First-principles data

At the PBEsol level, the tantalum niobium carbide TaNb₂C₂ (Immm) shows a lowest optical phonon at the zone centre (negative if imaginary) of 158.2 cm⁻¹, an electron-phonon coupling constant λ of 0.287 and an electrons' mean free path at 300 K of 9.772 nm.
At the r2SCAN level, Ga₄Al₂N₄SbP (Cm) (+1.5% biaxial strain in the (100) plane) shows a lowest optical phonon at the zone centre (negative if imaginary) of 97.27 cm⁻¹.
According to MACE-MPA-0 (machine-learned potential), Ba2CdO3 (Immm) has a lowest optical phonon at the zone centre (negative if imaginary) of -48.67 cm⁻¹.
According to PBEsol, HfNb₂Mo₃ intermetallic (Cmmm) has a lowest optical phonon at the zone centre (negative if imaginary) of 114.5 cm⁻¹.